First-principles data

Ca₃SiO [#221], P_Si center, 1-in-7 replacement; PBEsol; energy of substitution: -0.74 eV
Cr4VTe8 [P-3m1], Bi substituting for Te (3-fold site), 1 in 16; MS-B86bl (remark: doubtful: it includes the strain energy of another functional's geometry); energy of substitution: 1.40 eV
MgLa₃Bi₅ [#193], Pb_Bi center (8-fold site), 1-in-20 replacement; PBEsol; energy of substitution: 0.47 eV
NbWIr₃Co₃ [#38], Cu_Ir center (site 1 of 2), 1-in-12 replacement; SOGGA (remark: doubtful: it includes the strain energy of another functional's geometry); energy of substitution: 0.93 eV
ordered Sn₀.₄Ge₀.₆ [#12], B_Ge center (site 2 of 3), 1-in-18 replacement; optPBE-vdW (remark: doubtful: it includes the strain energy of another functional's geometry); energy of substitution: 1.50 eV
BaPtSi₃ [#107], Ag_Pt center, 1-in-5 replacement; PET-OMat-S (machine-learned potential); energy of substitution: 2.07 eV
chalcopyrite CuGaS₂ [#122], Bi_S center, 1-in-16 replacement; SevenNet-l3i5 (machine-learned potential); energy of substitution: 2.40 eV
α-NiMoO₄, Ta_Mo center (site 1 of 2), 1-in-4 replacement; SCAN+rVV10 (remark: doubtful: it includes the strain energy of another functional's geometry); energy of substitution: -1.20 eV